Simulation summary

At the DFT-PBEsol level, tetragonal Sc₄RuCo (I422) shows a mean density of states in a window of roughly ±0.2 eV centred on EF of 1.039 states/eV per atom, an isotropic shear modulus μ (Hill approximation) of 24.23 GPa, a polycrystalline Young's modulus (Hill) of 67.17 GPa, a C11 of 152.9 GPa, a C12 of 89.16 GPa and a C13 of 57.35 GPa.
According to GLLB-SC, Mg2CdO3 (P-3m1) (+0.8% biaxial strain in the (10-10) plane) has a calculated direct band gap of 4.105 eV.